[r²SCAN+rVV10] Al,Si-codoped polar orthorhombic (Pca2_1) HfO₂ with Al on 6.25% and Si on 3.12% of the cation sites and compensating vacancies on 1.56% of the O sites, unstressed, a single quasi-random Hf₂₉Al₂SiO₆₃ supercell, uniform P reversal in which polar and spacer layers trade places (remark: not checked against measurements; the saddle didn't fully converge; the band's highest image may be no saddle): polarisation switching barrier = 50.5 meV per formula unit
[DFT-PBEsol] Yb-doped polar orthorhombic HfO₂ (Pca2₁) with Yb on 6.25% of cation sites and charge-compensating vacancies on 1.56% of O sites, zero pressure, single Hf₃₀Yb₂O₆₃ SQS realization, uniform (no nucleation or domain walls) switching via Pbcm with through-plane O displacement past the cations (remark: not checked against measurements): polarisation switching barrier = 167.7 meV per formula unit, energy of the switched state relative to the initial state, with the dopant sites unchanged = 2.5 meV per formula unit, spontaneous polarisation along c, taken as half the switched charge = 67.0 μC/cm²
[DFT (LDA)] polar o-ZrO₂ with 3.12% of the cations replaced by Te, zero pressure, single Zr₃₁TeO₆₄ SQS realization, uniform (no nucleation or domain walls) switching via Pbcm with through-plane O displacement past the cations (remark: not checked against measurements): polarisation switching barrier = 137.7 meV per formula unit, energy of the switched state relative to the initial state, with the dopant sites unchanged = 0.0 meV per formula unit, spontaneous polarisation along c, taken as half the switched charge = 67.7 μC/cm²
[DFT (LDA)] polar orthorhombic (Pca21) Hf0.5Zr0.5O2 with S on 3.12% of the anion sites, unstressed, a single quasi-random Hf₁₆Zr₁₆O₆₂S₂ supercell, uniform P reversal in which polar and spacer layers trade places (remark: not checked against measurements): polarisation switching barrier = 97.6 meV per formula unit, energy of the switched state relative to the initial state, with the dopant sites unchanged = 42.2 meV per formula unit, spontaneous polarisation along c, taken as half the switched charge = 58.3 μC/cm²
[DFT-PBEsol] wurtzite AlN with 25% In on the cation sublattice, the In atoms occupying only every other basal plane, unstressed, Al₃₆In₁₂N₄₈ simulation cell, polarization switching of 48 f.u. along the lowest unconstrained path identified (remark: not checked against measurements): polarisation switching barrier = 99.8 meV per formula unit
[DFT (LDA)] wurtzite Al0.83Sc0.17N with Gd on 8.33% of the cation sites, stress-free, one quasi-random Al36Sc8Gd4N48 cell, lowest unconstrained path found for polarization reversal in 48 formula units (remark: not checked against measurements): polarisation switching barrier = 64.0 meV per formula unit
[DFT (LDA)] Mn-doped polar orthorhombic Hf₀.₅Zr₀.₅O₂ (Pca2₁) with Mn on 6.25% of cation sites and charge-compensating vacancies on 3.12% of O sites, σ = 0, Hf₁₅Zr₁₅Mn₂O₆₂ SQS (one configuration), homogeneous P reversal through P4_2/nmc (remark: not checked against measurements): polarisation switching barrier = 37.8 meV per formula unit, energy of the switched state relative to the initial state, with the dopant sites unchanged = 21.2 meV per formula unit, spontaneous polarisation along c, taken as half the switched charge = 48.3 μC/cm²
[r²SCAN+rVV10] wurtzite Zn0.67Mg0.33O with Be on 8.33% of the cation sites, stress-free, one quasi-random Zn28Mg16Be4O48 cell, uniform polarization reversal through the layered hexagonal structure (remark: not checked against measurements): polarisation switching barrier = 73.6 meV per formula unit, energy of the switched state relative to the initial state, with the dopant sites unchanged = -1.2 meV per formula unit, spontaneous polarisation along c, taken as half the switched charge = 84.4 μC/cm²
[r²SCAN+rVV10] wz-Al₀.₇₅Sc₀.₂₅N with a cation-site Ga concentration of 8.33%, (0001) film biaxially strained by +3%, one Al₃₂Sc₁₂Ga₄N₄₈ SQS, P reversal in 48 f.u., lowest path found, path unconstrained (remark: not checked against measurements): polarisation switching barrier = 56.5 meV per formula unit
[DFT (LDA)] polar orthorhombic (Pca21) ZrO2 with Gd on 12.5% of the cation sites, Ti on 6.25% of the cation sites and compensating vacancies on 3.12% of the O sites, stress-free, one quasi-random Zr26Gd4Ti2O62 cell, lowest unconstrained path found for polarization reversal in 32 formula units (remark: not checked against measurements; the polar phase is strongly distorted): polarisation switching barrier = 75.6 meV per formula unit
[HSE06 on r²SCAN+rVV10 geometries] Sc-doped polar orthorhombic ZrO₂ (Pca2₁) with Sc on 6.25% of cation sites and charge-compensating vacancies on 1.56% of O sites, (001) layer under equibiaxial strain of -2%, one Zr₃₀Sc₂O₆₃ special quasi-random cell, domain-wall-free switching through Pbcm with oxygen displaced across the cation layers (remark: not checked against measurements; the band's highest image may be no saddle): polarisation switching barrier = 146.2 meV per formula unit
[HSE06 on r²SCAN+rVV10 geometries] wz-GaN with a cation-site Lu concentration of 16.7%, (0001) film biaxially strained by -3%, one Ga₄₀Lu₈N₄₈ SQS, P reversal in 48 f.u., lowest path found, path unconstrained (remark: not checked against measurements): polarisation switching barrier = 100.3 meV per formula unit
[DFT-r2SCAN] wurtzite AlN co-doped with Ca (8.33% of cation sites) and Si (8.33% of cation sites), film orientation (0001), biaxial strain -2%, one Al₄₀Ca₄Si₄N₄₈ SQS, switching path: uniform, via layered hexagonal (remark: not checked against measurements): polarisation switching barrier = 629.9 meV per formula unit, energy of the switched state relative to the initial state, with the dopant sites unchanged = 1.3 meV per formula unit, spontaneous polarisation along c, taken as half the switched charge = 141.9 μC/cm²
[HSE06 on r²SCAN+rVV10 geometries] wz-AlN with a cation-site Yb concentration of 4.17%, stress-free, single Al₄₆Yb₂N₄₈ special quasirandom structure, lowest-barrier path found without constraints for polarization reversal in 48 formula units (remark: not checked against measurements): polarisation switching barrier = 82.0 meV per formula unit
[DFT (LDA)] wurtzite AlN:Hf with 12.5% cation-site substitution and 4.17% of cation sites vacant for charge compensation, zero stress, one Al₄₀Hf₆N₄₈ SQS supercell, coherent switching path through the planar layered-hexagonal structure (remark: not checked against measurements): polarisation switching barrier = 106.1 meV per formula unit, energy of the switched state relative to the initial state, with the dopant sites unchanged = 4.4 meV per formula unit, spontaneous polarisation along c, taken as half the switched charge = 117.5 μC/cm²
[r²SCAN+rVV10] wz-AlN with Sc on 41.7% of all cation sites, added plane by plane to adjacent (0001) layers, stress-free Al₂₈Sc₂₀N₄₈ supercell, coherent polarization reversal via the layered hexagonal structure (remark: not checked against measurements): polarisation switching barrier = 52.2 meV per formula unit, energy of the switched state relative to the initial state, with the dopant sites unchanged = -8.1 meV per formula unit
[DFT-r2SCAN] wz-AlN with a cation-site Lu concentration of 33.3%, (0001) film biaxially strained by +3%, one Al₃₂Lu₁₆N₄₈ SQS, P reversal in 48 f.u., lowest path found, path unconstrained (remark: not checked against measurements): polarisation switching barrier = 40.4 meV per formula unit
[HSE06 on r²SCAN+rVV10 geometries] polar orthorhombic (Pca21) ZrO2 with Ce on 6.25% of the cation sites, (111) film at -2% biaxial strain, one quasi-random Zr30Ce2O64 cell, uniform polarization reversal with oxygen crossing the cation planes, through Pbcm (remark: not checked against measurements): polarisation switching barrier = 149.1 meV per formula unit
[DFT-r2SCAN] wurtzite Al₀.₇₅Sc₀.₂₅N co-doped with Ca (4.17% of cation sites) and Zr (4.17% of cation sites), stress-free, single Al₃₂Sc₁₂Zr₂Ca₂N₄₈ special quasirandom structure, lowest-barrier path found without constraints for polarization reversal in 48 formula units (remark: not checked against measurements): polarisation switching barrier = 62.8 meV per formula unit
[DFT-r2SCAN] wurtzite GaN with Sc on 41.7% of the cation sites, with the dopants confined to every second basal plane, stress-free, Ga28Sc20N48 cell, uniform polarization reversal through the layered hexagonal structure (remark: not checked against measurements): polarisation switching barrier = 166.5 meV per formula unit, energy of the switched state relative to the initial state, with the dopant sites unchanged = 0.1 meV per formula unit
[HSE06 on r²SCAN+rVV10 geometries] wurtzite ZnO with Mg on 16.7% of the cation sites, (0001) film at +3% biaxial strain, one quasi-random Zn40Mg8O48 cell, uniform polarization reversal through the layered hexagonal structure (remark: not checked against measurements): polarisation switching barrier = 121.7 meV per formula unit
[DFT (LDA)] cation–anion codoped Pca2₁ Hf₀.₅Zr₀.₅O₂ (Al on 12.5% of cation sites, F on 6.25% of anion sites), zero pressure, single Hf₁₄Zr₁₄Al₄O₆₀F₄ SQS realization, uniform (no nucleation or domain walls) switching via Pbcm with through-plane O displacement past the cations (remark: not checked against measurements; a more distorted form of the stress-free polar phase is lower): polarisation switching barrier = 146.0 meV per formula unit, energy of the switched state relative to the initial state, with the dopant sites unchanged = 15.6 meV per formula unit, spontaneous polarisation along c, taken as half the switched charge = 77.8 μC/cm²
[HSE06 on r²SCAN+rVV10 geometries] Al-doped polar orthorhombic HfO₂ (Pca2₁) with Al on 6.25% of cation sites and charge-compensating vacancies on 1.56% of O sites, unstressed, a single quasi-random Hf₃₀Al₂O₆₃ supercell, uniform P reversal in which polar and spacer layers trade places (remark: not checked against measurements; may be too low, as this method's own top may lie elsewhere; another path to the same state is lower): polarisation switching barrier = 38.7 meV per formula unit
[DFT-PBEsol] Sc-doped polar orthorhombic Hf₀.₅Zr₀.₅O₂ (Pca2₁) with Sc on 6.25% of cation sites and charge-compensating vacancies on 1.56% of O sites, (111) film biaxially strained by +1%, one Hf₁₅Zr₁₅Sc₂O₆₃ SQS, P reversal in 32 f.u., lowest path found, path unconstrained (remark: not checked against measurements): polarisation switching barrier = 37.1 meV per formula unit